gaseous ZrCl2I⁺, singlet, cation of: dichloroiodozirconium | ωB97X-D3(BJ) | center-to-ligand Zr-Cl separation: 2.252 angstrom | d(Zr–I): 2.572 angstrom | angle between two Zr–Cl bonds: 111 ° | Cl–Zr–I angle: 110 °
InGaZnO4 (P2/m), Mn on Ga's site, with its cations ordered, net spin 4 μB at charge 0 and 5 μB at charge -1 | DFT (r2SCAN) (remark: one charge would lose its carrier to a band; from an extrapolated curve; such barriers missed their lab check, and real ones can be far lower) | electron capture barrier from Marcus theory (initial charge state 0): 0.60 eV | classical thermal barrier for hole capture from the 1D configuration-coordinate model, starting charge state -1: 0.30 eV | Marcus-theory energy barrier to hole capture, initial charge -1: 0.37 eV
clean Ru(0001), band of the twist of CH2 bonded to C and three Ru (mixed with the wag of CH2 bonded to C and three Ru; one mode per cell) at the reacting site before the step Et* + H* → C2H6 (earlier: C2H6 dissociates at a bond to H), 1.0 nm² cell | r2SCAN+rVV10 (remark: not checked against measurements) | IR intensity per cell with the field normal to the surface: 0.2 km/mol
the aqueous cleavage of the Si-N bond of Si(NH2)3-NHBH2 (a cluster model of SiBN) by water, 3 further explicit waters, in pure water, associative path | ωB97M-V/C-PCM//B3LYP-D4 (remark: this method missed its lab check) | Gibbs free energy of the reactant complex relative to the separated reactants at 25 °C: 24.9 kJ mol⁻¹ | free energy of the Si–O bond-forming transition state TS1 relative to the isolated reactants at 25 °C: 82.6 kJ mol⁻¹ | ΔG of the first intermediate (adduct) vs. separated reactants at 25 °C: 1.7 kJ mol⁻¹ | Gibbs free energy of TS2 (Si–O bond formation with H transfer) relative to the separated reactants at 25 °C: 88.2 kJ mol⁻¹ | relative free energy at 25 °C of the adduct formed as the second intermediate, with the sum of the isolated reactants set to zero: 1.4 kJ mol⁻¹ | ΔG(isolated reactants → TS3) at 25 °C with Si-N bond breaking and H transfer in TS3: 77.0 kJ mol⁻¹
alpha-cristobalite SiO2 (101) surface carrying 4.9 × 10¹⁴ single silanols/cm², band of the skeletal bend at CH bonded to two C and Hf (the lower in wavenumber of 2 such; 2 modes per cell) at the reacting site after the step O-H* + Hf(MeCp)2Me(OMe) → O-Hf(MeCp)2(OMe)* + CH4, 1.6 nm² cell | DFT (PBEsol) (remark: not checked against measurements; the product may have lower forms) | IR intensity per cell with the field normal to the surface: 0.0 km/mol
gas-phase electron-impact dissociative ionization e + IrCl3(OH) → IrCl2(OH)⁺ + Cl + 2e | r2SCAN-D4//ωB97X-D3(BJ) (remark: not checked against measurements) | thermodynamic threshold energy at 0 K: 11.61 eV
bare Si(100), with buckled dimers (p(2×2)), In atom (bonded to 3 C, and to Si of the surface) of intact adsorbed InMe3, coverage 0.85 per nm² | r2SCAN ΔSCF on r2SCAN+rVV10 geometries (remark: not checked against measurements; at best metastable, as a reacted form is lower) | In 3d5/2 binding energy shift relative to In bonded to 3 C in gas-phase trimethylindium: -2.76 eV | initial-state part of the In 3d5/2 shift (relative to In bonded to 3 C in gaseous InMe3): -0.63 eV | final-state (screening) part of the In 3d5/2 shift (relative to In bonded to 3 C in gaseous InMe3): -2.13 eV
bcc Mg, r2SCAN structure | r2SCAN + Boltzmann transport with a constant mean free path (remark: this method missed its lab check; the lattice has imaginary phonons at 295 K in one or more functionals; the bands' parts of the mean Hall coefficient nearly cancel, so unequal scattering could change even its sign) | ordinary Hall coefficient R_0 in the weak-field limit at 295 K (negative for electron-like carriers): -0.570 ×10⁻¹⁰ m³/C
monoclinic HfO2, F_i-H_i associate, net spin 0 μB at charge 0 and 1 μB at charge -1 | hybrid DFT (HSE06) (remark: one charge is never the lowest (negative U); the host also self-traps holes; such energies were too low in their lab check) | vertical emission energy for recombination of a valence band hole with the defect in charge state -1: 4.62 eV
Mo(CH3)I3* + H* -> MoI3* + CH4* on Mo (110) | RPBE//rev-vdW-DF2 (remark: the path may rise further; only an estimate, as no saddle converged) | E_a relative to separately adsorbed reactants: 0.77 eV
surface reaction BH2OCH(CH2N(CH3)2)(CH3)(ads) → dmap(ads) + BH2(ads) on Cu(111), dmap: 1-dimethylamino-2-propoxide | r2SCAN+rVV10//rev-vdW-DF2 (remark: not checked against measurements) | ΔE_rxn (species adsorbed separately): 0.65 eV
Co substituting for Si at the coincidence interface of Si-terminated CoSi2(111) with N-terminated WC-type TaN(0001), substituting on the most compressed Si site, one antisite atom per 0.86 nm², matched at 7:12 surface cells, rotated by 10.9°, TaN strained by -2.2% and -2.2% | DFT (r2SCAN) (remark: not checked against measurements; an idealized interface, with no sites tried inside the TaN; a lower structure may exist; the clean interface may be only metastable) | energy change on moving the solute from a substitutional site in bulk CoSi2 to the segregation site: -0.03 eV